DFT results

According to transition-state theory on RPBE with r²SCAN+rVV10's prefactor, a single Cu adatom on Cu(111) at −1.5% biaxial strain (remark: not checked against measurements; only a scale, as the barrier is under 3 kT) has a rate per path of hopping in the easiest direction (25 °C) of 3.1e+11 s⁻¹, a rate per path of hopping in the easiest direction (100 °C) of 4.5e+11 s⁻¹, a rate per path of hopping in the easiest direction (250 °C) of 6.9e+11 s⁻¹ and a rate per path of hopping in the easiest direction (400 °C) of 8.7e+11 s⁻¹.
According to transition-state theory on PBEsol with r²SCAN+rVV10's prefactor, a single Ru adatom on one layer of pseudomorphic Ag on Ru(0001) (remark: not checked against measurements; the added element's arrangement is assumed; only a scale, as the barrier is under 3 kT) has a rate per path of hopping in the easiest direction (25 °C) of 3.2e+11 s⁻¹, a rate per path of hopping in the easiest direction (100 °C) of 4.4e+11 s⁻¹, a rate per path of hopping in the easiest direction (250 °C) of 6.3e+11 s⁻¹ and a rate per path of hopping in the easiest direction (400 °C) of 7.6e+11 s⁻¹.